When bismuth-doped TiO2 anatase with interstitial hydrogen (1 Bi in place of Ti and 1 H_int in 16 formula units) (minimum-energy configuration among those examined, at zero applied stress) is calculated with r2SCAN+rVV10 (remark: this method missed its lab check; the rutile cell can't hold a distortion that may lower it; these methods wrongly put other TiO2 phases below rutile), the total-energy difference (this phase minus rutile) is 18.3 meV per formula unit.